Simulation summary

PBEsol (partly with r2SCAN force constants) + T-matrix and Boltzmann transport run on 4H-SiC (space group P63mc), Cd on C's site, 4H polytype, hexagonal (h) C site, neutral, 2 unpaired electrons, 1e20 defects/cm³, 300 K, relaxation-time approximation (remark: the same calculation in r2SCAN missed its lab check; leaves out scattering by the defect's spin or reorientation; from a small supercell, whose images affect the defect strongly) finished: phonon frequency at 50% cumulative lattice thermal conductivity = 4.1 THz, phonon mean free path Λ corresponding to a normalized cumulative thermal conductivity of 50% = 200 nm
PBEsol (partly with r2SCAN force constants) + T-matrix and Boltzmann transport run on wurtzite AlN (space group P63mc), Mo on Al's site, charge -1, 4 unpaired electrons, no free-carrier scattering, 1e20 defects/cm³, 300 K, relaxation-time approximation (remark: the same calculation in r2SCAN missed its lab check on dopants that give free carriers; the defect's scattering is probably a little low; leaves out scattering by the defect's spin or reorientation; rough, as an atom is too loosely held to be harmonic; rough, as its distortion may be an artifact of one k-point) finished: phonon frequency at 50% cumulative lattice thermal conductivity = 6.4 THz, phonon mean free path Λ corresponding to a normalized cumulative thermal conductivity of 50% = 50 nm